Calculated properties

Cu4Nb4TaSi4 (space group I4/m); r2SCAN; average DOS within approximately ±0.4 eV of the Fermi level 0.303 states/eV per atom
Lu2Ni2In (space group P4/mbm), (100) surface, 7.2 Å film; PBEsol; surface energy γ 1.59 J m⁻²
CuNi3 (space group R-3m), (11-20)-oriented surface, slab thickness = 3.7 Å; HSE06; net magnetic moment μ 0.68 μB per atom
InPt4Ba (space group F-43m), neutral Pt vacancy defect, 24-atom supercell, referenced to the pure elements; PBEsol; formation energy 1.60 eV